perovskite PbTiO3:Zr (2 Zr_Ti per 8 f.u.), one special quasirandom structure, stress-free, space group P4mm / r²SCAN+rVV10 (remark: not checked against measurements; functionals give different forms of the perovskite cell) / largest O displacement magnitude u_max from ideal positions 0.16 Å
(110)-stacked superlattice of perovskite-structured BaTiO3 and BaZrO3, 3 and 1 cation planes in turn, stress-free, space group Pmm2 / r²SCAN+rVV10 (remark: not checked against measurements) / largest O displacement magnitude u_max from ideal positions 0.09 Å
perovskite BaZrO3:Si (1 Si_Zr per 8 f.u.), fully relaxed to zero stress, Cm / r²SCAN+rVV10 (remark: not checked against measurements; its symmetry isn't settled) / largest O displacement magnitude u_max from ideal positions 0.21 Å
B1 MgO in which 2 Mg atoms are replaced by Nb and 6 more by Li, in 16 formula units, lowest arrangement found, stress-free, space group Fmmm / r²SCAN+rVV10 (remark: not checked against measurements) / largest O displacement magnitude u_max from ideal positions 0.17 Å
perovskite (BaTiO3)_8 cell with 1 H inserted interstitially and Y occupying 1 of the Ti positions, relaxed to zero stress, lowest-energy configuration sampled, SG P1 / r²SCAN+rVV10 (remark: not checked against measurements) / largest O displacement magnitude u_max from ideal positions 0.32 Å / mean hydrogen–ligand distance 0.975 Å / minimum first-shell bond length R_min of H 0.975 Å / ECN of H 1